{"formula": "underdense amorphous InGaZnO4 of density 5.53 g/cm³", "case": "O atom (bonded to 1 In and 2 Ga; 2.97 Å from the defect) at interstitial H (charge +1; as a hydroxyl; nearest metals In at 2.6 Å, Zn at 2.7 Å, In at 2.8 Å, Ga at 3.0 Å and In at 3.1 Å)", "xc": "r²SCAN", "remark": "not checked against measurements; a learned potential made the glass; without the cell's charged background, about 0.2 eV higher per unit of positive charge; with the core hole its sign may differ", "O 1s BE shift (initial state only) vs. mean O BE of the defect-free film [eV]": 0.08, "O 1s binding energy shift without final-state effects, relative to the same atom in the absence of the defect [eV]": 0.06}